{"formula": "Al6 Cu2 Pt1 Rh3", "sg": "No. 107", "xc": "r²SCAN+SOC", "remark": "doubtful: the cell and its end members may not have kept one structure", "ΔE_mix vs. P4/mmm Rh2CuAl3 and P4/mmm Pt2CuAl3 [meV atom⁻¹]": 3.710}